DFT results

Crystal, Space group, System, Theory, Remark, Result
CrSe, "P63/mmc, no. 194", -, DFT-r2SCAN, not the ground state; without LO-TO splitting, top optical phonon 247 cm⁻¹
Li8SF6, "R-3, no. 148", -, LDA+U, doubtful, hole mass (harmonic mean over directions) 5.834 m_e
VCsOCl4, "C2, no. 5", -, DFT-HSE06, -, energy of formation -1.73 eV per atom
SnPb, "R-3m, no. 166", -, DFT-r2SCAN, without LO-TO splitting, top optical phonon 163 cm⁻¹
Bi2GeO5, "Cmc21, no. 36", -, r²SCAN+D3(BJ), doubtful: it includes the strain energy of another functional's geometry, energy of formation -1.57 eV per atom
ScErO2, "R-3m, no. 166", -, DFT-PBEsol, -, volume 16.2 Å³ per atom
SnGaPdLa, "R3m, no. 160", lattice parameters set to LaPdGaAl values, DFT-PBEsol, -, "resistivity times mean free path, ρλ (in the basal plane) 12.74 10⁻¹⁶ Ω m²; resistivity times mean free path, ρλ (along c) 21.02 10⁻¹⁶ Ω m²"
InMgBr2Cl, "P4/mmm, no. 123", -, DFT-PBEsol, -, mean electronic relative permittivity 4.596; long-wavelength refractive index (mean over directions) 2.144; birefringence (extraordinary less ordinary index) 0.028
SnGe3, "R-3m, no. 166", "+3% strain along [11-20], no Poisson relaxation", DFT-HSE06, -, calculated band gap 0.00 eV
Ti2HfSiC4, "P3m1, no. 156", -, DFT-r2SCAN, -, lattice constant a 3.369 Å; lattice constant c 10.61 Å; density 5.579 g/cm³; mean distance to the nearest neighbour 1.987 Å
TaGeAs, "P3212, no. 153", -, OFR2, -, energy of formation -0.15 eV per atom
AlB2-type TaB2, P6/mmm, -, HISS, -, density of states within about 0.4 eV of the Fermi level 0.286 states/eV per atom
BiInNb6, "Pm-3, no. 200", -, DFT-HSE06, -, calculated band gap 0.00 eV
Al4AuPdY2, "Amm2, no. 38", -, DFT-PBEsol, -, density of states within about 0.2 eV of the Fermi level 0.260 states/eV per atom; shear modulus (Hill average) 62.70 GPa; Young's modulus (Hill average) 156.6 GPa; Poisson's ratio (Hill average) 0.249; longitudinal speed of sound in a polycrystal 5.361 km/s; transverse speed of sound in a polycrystal 3.100 km/s
SnGaZn2Pd4, "P4/mmm, no. 123", -, DFT-r2SCAN, -, energy of formation -0.53 eV per atom
Ta6As5P, "P-62m, no. 189", -, DFT-r2SCAN, -, energy of formation -0.70 eV per atom
ScLa3S, "Pm-3m, no. 221", -, PET-OMat-S (machine-learned potential), -, volume 34.3 Å³ per atom
Hf2TiRu3Fe3Pb3, Imm2, -, SevenNet-0 (machine-learned potential), -, energy of formation -0.08 eV per atom
CuScHf, "P4/mmm, no. 123", -, DFT-HSE06, -, calculated band gap 0.00 eV
InAgGeTe2S2, "C2, no. 5", -, DFT-PBEsol, -, mean distance from S to its 3 nearest neighbours 2.425 Å; mean distance from Te to its 3 nearest neighbours 2.706 Å
Al2Cd2ZnTe6, "P1, no. 1", -, DFT-PBEsol, -, energy of formation -0.37 eV per atom
InLaSi2, "P-3m1, no. 164", biaxially strained by -1.5% in the (11-20) plane, AM05, -, density of states within about 0.2 eV of the Fermi level 0.312 states/eV per atom
Rh2Zn, "Fd-3m, no. 227", -, OFR2, -, density of states within about 0.2 eV of the Fermi level 1.097 states/eV per atom
Zn3Ca2STe4, "R3m, no. 160", -, DFT-PBEsol, -, hole mass (harmonic mean over directions) 0.319 m_e; elastic constant C11 60.97 GPa; elastic constant C12 31.37 GPa; elastic constant C13 27.33 GPa; elastic constant C33 79.13 GPa